{"compound": "In-Ga-Zn oxide (amorphous, 1:4:1 metal atomic ratio)", "system": "O atom (bonded to 3 Ga; 3.75 Å from the defect) at an O vacancy (charge 0; the missing O was bonded to 3 Ga; nearest metals Ga at 1.5 Å, Ga at 1.7 Å, Ga at 2.5 Å, Ga at 3.3 Å and Ga at 3.5 Å)", "method": "LAK on r2SCAN geometries", "remark": "such values missed their lab check; a learned potential made the glass", "¹⁷O quadrupole coupling C_Q (eQV_zz/h) [MHz]": 5.97}
{"compound": "amorphous Ga2O3", "system": "O atom (bonded to 3 Ga; 3.64 Å from the defect) (the higher in coupling of 2 such) at an O vacancy holding two H (charge +2; as one H on metal and a hydroxyl; the missing O was bonded to 3 Ga; nearest metals Ga at 1.9 Å, Ga at 2.3 Å, Ga at 2.5 Å, Ga at 2.7 Å and Ga at 2.9 Å)", "method": "HSE06 on r2SCAN geometries", "remark": "such values missed their lab check; a learned potential made the glass", "¹⁷O quadrupole coupling C_Q (eQV_zz/h) [MHz]": 5.81}
{"compound": "amorphous Ga-Zn oxide (Ga:Zn = 5:1)", "system": "O atom (bonded to 2 Ga and 1 Zn; 3.68 Å from the defect) at interstitial H (charge -1; as a hydroxyl; nearest metals Ga at 2.3 Å, Ga at 2.4 Å, Ga at 2.6 Å, Zn at 2.7 Å and Ga at 3.1 Å)", "method": "LAK on r2SCAN geometries", "remark": "such values missed their lab check; a learned potential made the glass; metals trap two of the electrons", "¹⁷O quadrupole coupling C_Q (eQV_zz/h) [MHz]": -2.72}
{"compound": "amorphous In2O3", "system": "O atom (bonded to 3 In at 2.04 to 2.11 Å) (the higher in coupling of 2 such), defect-free, quenched sample 7", "method": "LAK on r2SCAN geometries", "remark": "such values missed their lab check; a learned potential made the glass", "¹⁷O quadrupole coupling C_Q (eQV_zz/h) [MHz]": 5.71}
{"compound": "In-Ga-Zn oxide (amorphous, 2:1:1 metal atomic ratio)", "system": "O atom (bonded to 3 In; to 4 In without the defect; 3.09 Å from the defect) at an O vacancy holding two H (charge 0; as two H on metals; the missing O was bonded to 1 In, 2 Ga and 1 Zn; nearest metals Ga at 1.7 Å, Zn at 1.8 Å, In at 2.2 Å, Ga at 3.1 Å and In at 3.7 Å)", "method": "LAK on r2SCAN geometries", "remark": "such values missed their lab check; a learned potential made the glass", "¹⁷O quadrupole coupling C_Q (eQV_zz/h) [MHz]": 3.44}
{"compound": "amorphous Ga-Zn oxide (Ga:Zn = 1:5)", "system": "O atom (bonded to 4 Zn; 3.78 Å from the defect) at interstitial H (charge +1; as a hydroxyl; nearest metals Zn at 2.4 Å, Zn at 2.4 Å, Zn at 2.5 Å, Zn at 2.5 Å and Zn at 2.7 Å)", "method": "LAK on r2SCAN geometries", "remark": "such values missed their lab check; a learned potential made the glass; the sign means little, as η is near 1", "¹⁷O quadrupole coupling C_Q (eQV_zz/h) [MHz]": -2.17}
{"compound": "In-Ga-Zn oxide (amorphous, 2:3:1 metal atomic ratio)", "system": "O atom (bonded to 1 In, 2 Ga and 1 Zn; 3.02 Å from the defect) at interstitial H (charge +1; as a hydroxyl; nearest metals Ga at 2.4 Å, Ga at 2.5 Å, Ga at 2.6 Å, In at 2.8 Å and Zn at 2.8 Å)", "method": "HSE06 on r2SCAN geometries", "remark": "such values missed their lab check; a learned potential made the glass", "¹⁷O quadrupole coupling C_Q (eQV_zz/h) [MHz]": 3.29}
{"compound": "amorphous InZnO_x (In/Zn = 5/1)", "system": "O atom (bonded to 3 In; 3.18 Å from the defect) at interstitial H (charge +1; as a hydroxyl; nearest metals In at 2.5 Å, In at 2.6 Å, In at 2.7 Å, In at 2.8 Å and In at 3.2 Å)", "method": "HSE06 on r2SCAN geometries", "remark": "such values missed their lab check; a learned potential made the glass", "¹⁷O quadrupole coupling C_Q (eQV_zz/h) [MHz]": 5.26}
{"compound": "amorphous InZnO_x (In/Zn = 1/3)", "system": "O atom (bonded to 2 In and 2 Zn; 3.43 Å from the defect) at interstitial H (charge +1; as a hydroxyl; nearest metals Zn at 2.3 Å, Zn at 2.4 Å, Zn at 2.5 Å, Zn at 2.8 Å and In at 3.3 Å)", "method": "LAK on r2SCAN geometries", "remark": "such values missed their lab check; a learned potential made the glass; includes a lasting rearrangement of the glass", "¹⁷O quadrupole coupling C_Q (eQV_zz/h) [MHz]": 1.88}
{"compound": "In-Ga-Zn oxide (amorphous, 10:1:1 metal atomic ratio)", "system": "O atom (bonded to 4 In; 2.66 Å from the defect) at an O vacancy with one H 2.6 Å away (charge -1; as H on metal; the missing O was bonded to 3 In; the metals nearest to the vacant site are In at 1.9 Å, In at 2.2 Å, In at 2.3 Å, In at 2.9 Å and Zn at 3.2 Å)", "method": "HSE06 on r2SCAN geometries", "remark": "such values missed their lab check; a learned potential made the glass; it may ionize in a larger cell; metals trap two of the electrons, and in HSE06 such forms are almost never as stable as charge +1", "¹⁷O quadrupole coupling C_Q (eQV_zz/h) [MHz]": 4.01}
{"compound": "amorphous InGaO_x (In/Ga = 1/5)", "system": "O atom (bonded to 1 In and 2 Ga; 2.62 Å from the defect) at interstitial H (charge +1; as a hydroxyl; nearest metals Ga at 2.4 Å, Ga at 2.5 Å, In at 2.5 Å, Ga at 2.7 Å and Ga at 3.3 Å)", "method": "r2SCAN meta-GGA", "remark": "such values missed their lab check; a learned potential made the glass", "¹⁷O quadrupole coupling C_Q (eQV_zz/h) [MHz]": -3.86, "electric field gradient asymmetry parameter": 0.70}
{"compound": "amorphous InGaO_x (In/Ga = 2/1)", "system": "O atom (bonded to 2 In and 1 Ga; 1.87 Å from the defect) at interstitial H (charge -1; as a hydroxyl; nearest metals In at 2.5 Å, Ga at 2.6 Å, In at 2.6 Å, In at 2.7 Å and In at 3.3 Å)", "method": "r2SCAN meta-GGA", "remark": "such values missed their lab check; a learned potential made the glass; metals trap two of the electrons, and in HSE06 such forms are almost never as stable as charge +1", "¹⁷O quadrupole coupling C_Q (eQV_zz/h) [MHz]": 5.16, "electric field gradient asymmetry parameter": 0.27}
{"compound": "In-Ga-Zn oxide (amorphous, 5:1:6 metal atomic ratio)", "system": "O atom (bonded to 2 In and 1 Ga; 1.60 Å from the defect) at interstitial H (charge +1; as a hydroxyl; nearest metals Zn at 2.4 Å, Zn at 2.4 Å, In at 2.6 Å, Ga at 2.7 Å and In at 2.9 Å)", "method": "r2SCAN meta-GGA", "remark": "such values missed their lab check; a learned potential made the glass", "¹⁷O quadrupole coupling C_Q (eQV_zz/h) [MHz]": 2.93, "electric field gradient asymmetry parameter": 0.61}
{"compound": "In-Ga-Zn oxide (amorphous, 2:1:3 metal atomic ratio)", "system": "O atom (bonded to 2 In, 1 Ga and 1 Zn at 1.84 to 2.20 Å), defect-free, quenched sample 3", "method": "r2SCAN with semicore states", "remark": "such values missed their lab check; a learned potential made the glass", "¹⁷O quadrupole coupling C_Q (eQV_zz/h) [MHz]": -1.72}
{"compound": "amorphous In-Zn oxide (In:Zn = 2:1)", "system": "O atom (bonded to 2 In and 2 Zn; 3.27 Å from the defect) at interstitial H (charge -1; as H on metal; nearest metals Zn at 1.7 Å, In at 2.0 Å, Zn at 2.5 Å, In at 3.1 Å and In at 3.3 Å)", "method": "r2SCAN meta-GGA", "remark": "such values missed their lab check; a learned potential made the glass; usually not the lowest form at this charge; includes a lasting rearrangement of the glass; the sign means little, as η is near 1", "¹⁷O quadrupole coupling C_Q (eQV_zz/h) [MHz]": 1.46, "electric field gradient asymmetry parameter": 0.92}
{"compound": "amorphous In-Ga oxide (In:Ga = 1:2)", "system": "O atom (bonded to 3 Ga; 3.41 Å from the defect) at interstitial H (charge +1; as a hydroxyl; nearest metals Ga at 2.4 Å, In at 2.6 Å, Ga at 3.1 Å, Ga at 3.2 Å and In at 3.2 Å)", "method": "r2SCAN meta-GGA", "remark": "such values missed their lab check; a learned potential made the glass; includes a lasting rearrangement of the glass", "¹⁷O quadrupole coupling C_Q (eQV_zz/h) [MHz]": 5.02, "electric field gradient asymmetry parameter": 0.56}